{"compound": "orthorhombic Cs2InCrI3Cl3", "space_group": "Fmm2", "method": "TPSS", "remark": "doubtful: it includes the strain energy of another functional's geometry", "ΔE_mix vs. Fm-3m Cs2InCrCl6 and Fm-3m Cs2InCrI6 [meV/atom]": 17.11}